Calculated properties

formula & space group & functional & remark & theoretical energy gap [eV] & measured \\
\hline
InAl$_2$Sb$_3$ & P$\bar{4}$m2 & HSE & - & 1.47 & - \\
Sm$_6$BeI$_{12}$ & R$\bar{3}$ & HSE & 4f levels left out & 0.75 & - \\
KIr$_3$Te$_8$ & P$\bar{1}$ & r²SCAN & - & 0.20 & - \\
Ca3N2 & Pbca & HSE & - & 2.01 & Ca3N2 (α, anti-bixbyite, Ia-3): band gap 1.55 eV \\